Computed values

HSE06 on r²SCAN geometries predicts that an O atom (bonded to 2 In and 1 Zn; to 3 In and 1 Zn without the defect; 3.49 Å from the defect) at an O vacancy (charge 0; the missing O was bonded to 3 In and 1 Zn; nearest metals In at 2.1 Å, Zn at 2.1 Å, In at 2.1 Å, In at 2.4 Å and In at 3.8 Å) in amorphous In-Zn oxide (In:Zn = 5:1) (remark: such values missed their lab check; a learned potential made the glass; it may ionize in a larger cell) has a ¹⁷O NMR quadrupolar coupling parameter C_Q of 3.63 MHz.
r2SCAN predicts that a freestanding 4.09-nm-thick (110)-oriented thin film of tungsten silicide [I4/mmm] (thickness of 18 atomic planes) (remark: not checked against measurements) has an energy per atom relative to the bulk crystal at 0 K of 0.100 eV atom⁻¹ and a (E − E_bulk)/A at 0 K (A the nominal surface area) of 2.43 J/m2.
r²SCAN-D4/SMD//B3LYP-D4 gives the Si(OH)3-C6H5 cluster (modelling a low-k film, as deposited or after a plasma) undergoing Si-C bond cleavage by HF in water (reactants plus 3 explicit H2O, etchant conc. 1 M, direct non-adduct route) (remark: this method missed its lab check) a largest free energy barrier at 25 °C measured from the reactants or any preceding minimum of 109.0 kJ mol⁻¹ and a log10 of the pseudo-first-order Eyring rate constant per bond in s⁻¹ at 25 °C and 1 mol/L etchant of -6.3.
RPBE//rev-vdW-DF2 gives the elementary step *SiCl2F2 → *SiClF2 + *Cl on the Ni/Si-terminated (010) facet of NiSi in the cell setting with b < a < c a transition-state level on the energy profile, with the gas-phase reactant as zero of 0.92 eV.
r²SCAN+rVV10 gives the etch step (*O)3SiH + HF(g) + H2O(g) → (*O)2SiHF + *OH + H2O(g) (HF breaking the Si-O back bond, with H2O as the proton's relay) on α-cristobalite SiO2(101) with 4.9 Si-H per nm² (1.63 nm² cell) (remark: this method missed its lab check on barriers) an E(TS) − E(adsorbed reactants) of 0.78 eV, an E_TS (relative to separated reactants) of -0.06 eV and a reverse barrier from the adsorbed products of 0.47 eV.
r2SCAN predicts that an O atom (bonded to 2 In and 2 Ga; 3.54 Å from the defect) at interstitial H (charge -1; as H on metal; nearest metals In at 1.8 Å, In at 2.0 Å, In at 2.1 Å, Ga at 3.2 Å and In at 3.5 Å) in amorphous oxide of In and Ga in the atomic ratio 2:1 (remark: such values missed their lab check; a learned potential made the glass; usually not the lowest form at this charge) has a ¹⁷O NMR quadrupolar coupling parameter C_Q of 3.20 MHz and an EFG asymmetry parameter η of 0.18.
HSE06 ΔSCF on r²SCAN+rVV10 geometries predicts that an Al atom (bonded to O and 2 C, and to F of the surface) of intact adsorbed AlMe2(OiPr) on fluorinated (-111) surface of monoclinic HfO2 with 18.3 F atoms per nm² (adsorbed at an areal density of 0.76/nm²) (remark: its lab check passed, but had no case like this; the surface is metastable, as it has a lower form; its calibration, in a metal, may not carry over; a bond of the surface opens) has a binding energy E_b of the aluminum 2p3/2 level with respect to the vacuum level of the surface without adsorbates (calibrated to one measured line) of 80.32 eV.
rev-vdW-DF2 predicts that the reaction AlH2(Me-amd)* → AlH2* + Me-amd* on Al-terminated Ni2Al3(10-11) (Me-amd: N,N'-dimethylacetamidinate) (remark: this method puts whole depositions too far uphill) has a Δ_rE for separately adsorbed species of 0.10 eV.